DFT results

the gas-phase dissociation AlH2(NEt2)⁺ → AlH(NEt2)⁺ + H was studied in ωB97M-V//ωB97X-D3(BJ) (remark: not checked against measurements), where its 0 K dissociation energy equals 1.73 eV.

the gas-phase dissociation TeO2Cl2⁻ → TeOCl2 + O⁻ was studied in ωB97M-V//ωB97X-D3(BJ) (remark: not checked against measurements), where its 0 K dissociation energy equals 3.95 eV.

Within ωB97M-V//ωB97X-D3(BJ), gas-phase bond cleavage in Se(SiH₃)Cl⁻ yielding Se(SiH₃) + Cl⁻ (remark: not checked against measurements) is found to have a 0 K dissociation energy of 0.89 eV.

Within ωB97M-V//ωB97X-D3(BJ), the gas-phase dissociation B(CH2SiMe3)Cl2⁻ → BCl2 + CH2SiMe3⁻ (remark: not checked against measurements; the ion is at best metastable) is found to have a 0 K dissociation energy of 3.79 eV.

Within ωB97M-V//ωB97X-D3(BJ), gas-phase bond cleavage in InCl₃⁻ yielding InCl₂ + Cl⁻ (remark: not checked against measurements) is found to have a 0 K dissociation energy of 2.53 eV.

Within ωB97M-V//ωB97X-D3(BJ), the gas-phase dissociation SiF2(NH2)2⁺ → SiF2(NH2) + NH2⁺ (remark: not checked against measurements) is found to have a 0 K dissociation energy of 6.47 eV.

Within ωB97M-V//ωB97X-D3(BJ), the gas-phase dissociation Ir(acac)2⁻ → Ir(acac) + acac⁻ (acac: acetylacetonato) (remark: not checked against measurements) is found to have a 0 K dissociation energy of 3.30 eV.

Within ωB97M-V//ωB97X-D3(BJ), the SiH + OH⁺ product channel in the gas-phase dissociation of SiH(OH)⁺ (remark: not checked against measurements) is found to have a 0 K dissociation energy of 9.44 eV.

the unimolecular decomposition of the free CoF₃ cation to F + CoF₂⁺ was studied in ωB97M-V//ωB97X-D3(BJ) (remark: not checked against measurements; a ground state's spin is unsure), where its 0 K dissociation energy equals 0.83 eV.

the gas-phase fragmentation of the rearranged FeI₂(CO)⁺ cation to FeI(CO)⁺ and atomic iodine was studied in ωB97M-V//ωB97X-D3(BJ) (remark: not checked against measurements; includes a large, rough spin-orbit shift; spin-contaminated), where its 0 K dissociation energy equals 1.30 eV.

Within ωB97M-V//ωB97X-D3(BJ), the gas-phase dissociation SiI(NMe2)3⁺ → SiI(NMe2)2⁺ + NMe2 (remark: not checked against measurements) is found to have a 0 K dissociation energy of 2.17 eV.

the gas-phase dissociation GaMe(OH2)⁻ (in loosely held pieces) → Ga(OH2) + CH3⁻ was studied in ωB97M-V//ωB97X-D3(BJ) (remark: not checked against measurements; more diffuse functions might bind the anion more; the ion is at best metastable; a dipole-bound anion wouldn't show in this basis), where its 0 K dissociation energy equals 2.62 eV.

Within ωB97M-V//ωB97X-D3(BJ), the gas-phase dissociation Pt(CO)3(NH3)⁺ → Pt(CO)3⁺ + NH3 (remark: not checked against measurements) is found to have a 0 K dissociation energy of 1.20 eV.

Within ωB97M-V//ωB97X-D3(BJ), the reaction BaO⁺(g) → Ba(g) + O⁺(g) (remark: not checked against measurements) is found to have a 0 K dissociation energy of 12.80 eV.

Within ωB97M-V//ωB97X-D3(BJ), the gas-phase fragmentation of precursor ion Te(OH)₂⁺ to product ion Te(OH)⁺ and neutral OH (remark: not checked against measurements) is found to have a 0 K dissociation energy of 3.07 eV.

the gas-phase dissociation n-C5H12⁺ → CH3CH2CH2CH2CH2 + H⁺ (parent molecule: pentane) was studied in ωB97M-V//ωB97X-D3(BJ) (remark: not checked against measurements), where its 0 K dissociation energy equals 7.74 eV.

Within ωB97M-V//ωB97X-D3(BJ), the gas-phase dissociation SiMe3(NEt2)⁺ → SiMe3⁺ + NEt2 (remark: not checked against measurements) is found to have a 0 K dissociation energy of 2.77 eV.

Within ωB97M-V//ωB97X-D3(BJ), the gas-phase dissociation TaF5(C2H4)⁺ (in loosely held pieces) → TaF4(C2H4)⁺ + F (remark: not checked against measurements; DFT may falsely share the charge between the ion's pieces) is found to have a 0 K dissociation energy of 2.82 eV.

Within ωB97M-V//ωB97X-D3(BJ), the gas-phase dissociation Ta(NtBu)(OH)2⁺ → Ta(OH)2 + NtBu⁺ (rearranged) (remark: not checked against measurements; a ground state's spin is unsure) is found to have a 0 K dissociation energy of 4.62 eV.

Within ωB97M-V//ωB97X-D3(BJ), the gas-phase dissociation ZnMe(OH)⁻ → Zn(OH) + CH3⁻ (remark: not checked against measurements; more diffuse functions might bind the anion more; the ion is at best metastable) is found to have a 0 K dissociation energy of 2.95 eV.

the BCl(NSi₂H₆) + Cl⁺ dissociation channel of isolated BCl₂(NSi₂H₆)⁺ was studied in ωB97M-V//ωB97X-D3(BJ) (remark: not checked against measurements), where its 0 K dissociation energy equals 8.47 eV.

the gas-phase dissociation SbH2I⁻ → SbHI⁻ + H was studied in ωB97M-V//ωB97X-D3(BJ) (remark: not checked against measurements), where its 0 K dissociation energy equals 2.20 eV.

Within ωB97M-V//ωB97X-D3(BJ), the gas-phase dissociation InMe2(NCO)⁺ → InMe2⁺ + NCO (remark: not checked against measurements) is found to have a 0 K dissociation energy of 0.99 eV.

Within ωB97M-V//ωB97X-D3(BJ), the gas-phase dissociation Zr(MeCp)(OMe)⁻ → Zr(MeCp) + OCH3⁻ (remark: not checked against measurements; a ground state's spin is unsure) is found to have a 0 K dissociation energy of 4.14 eV.

the SiHClBr + Cl⁺ dissociation channel of isolated SiHCl₂Br⁺ was studied in ωB97M-V//ωB97X-D3(BJ) (remark: not checked against measurements), where its 0 K dissociation energy equals 6.99 eV.

the gas-phase reaction CuCl(NH₃)⁻ → CuCl⁻ + NH₃ was studied in ωB97M-V//ωB97X-D3(BJ) (remark: not checked against measurements), where its 0 K dissociation energy equals 0.66 eV.

the unimolecular decomposition of the free RhF₃ cation to F + RhF₂⁺ was studied in ωB97M-V//ωB97X-D3(BJ) (remark: not checked against measurements; a ground state's spin is unsure), where its 0 K dissociation energy equals 1.54 eV.

Within ωB97M-V//ωB97X-D3(BJ), the gas-phase dissociation AlH3(SMe2)⁻ (in loosely held pieces) → AlH2(SMe2)⁻ + H (remark: not checked against measurements) is found to have a 0 K dissociation energy of 3.45 eV.

the gas-phase dissociation MeCH=NH⁺ → CH3CHN⁺ (rearranged) + H (parent molecule: ethanimine) was studied in ωB97M-V//ωB97X-D3(BJ) (remark: not checked against measurements), where its 0 K dissociation energy equals 0.82 eV.

Within ωB97M-V//ωB97X-D3(BJ), gas-phase bond cleavage in AsCl₂Br⁻ yielding AsCl₂ + Br⁻ (remark: not checked against measurements) is found to have a 0 K dissociation energy of 1.14 eV.

the gas-phase dissociation Hf(EtCp)(NMe2)3⁺ → Hf(EtCp)(NMe2)2⁺ (rearranged) + NMe2 was studied in ωB97M-V//ωB97X-D3(BJ) (remark: not checked against measurements), where its 0 K dissociation energy equals 2.10 eV.

Within ωB97M-V//ωB97X-D3(BJ), the gas-phase dissociation WCp2H2⁺ → WCp2H + H⁺ (remark: not checked against measurements) is found to have a 0 K dissociation energy of 10.50 eV.